Computed values

short-circuited Ru(0001)/wurtzite AlN(0001)/Ru(0001) capacitor, 8 cation planes thick, hcp Ru strained to fit the film, abrupt single-domain model, with 1 N added for each outermost cation at its top interface, polarized away from the top interface | PBEsol with a finer k-mesh on r2SCAN+rVV10 geometries (remark: not checked against measurements; includes any change in the interface's reconstruction) | nitridation energy of the stoichiometric interface (relative to N2 at 0 K, uncorrected): 0.60 eV per N added